First-principles data

r²SCAN+rVV10 run on initially bare α-Al2O3(1-102), after adsorbing 8.2 HBr per nm², 1.22 nm² cell (remark: a rebuilt layer, which a real surface needn't reach) finished: mean Bader charge before the modification (lifted surface O bonded to 1 H of the added atoms) = -1.70 e, mean Bader charge after the modification (lifted surface O bonded to 1 H of the added atoms) = -1.55 e, mean length of the intact back bonds to Al before the modification (lifted surface O bonded to 1 H of the added atoms) = 1.800 Å, mean length of the intact back bonds to Al after the modification (lifted surface O bonded to 1 H of the added atoms) = 1.825 Å